compound	symmetry	method	remark	largest site-resolved magnetic moment [Bohr magnetons]	J_s [T]	magnitude of the spin polarization at the Fermi level [%]
U2Co3Ge	P63/mmc	r2SCAN meta-GGA	the magnetic order is undecided	1.01	0.00	0.00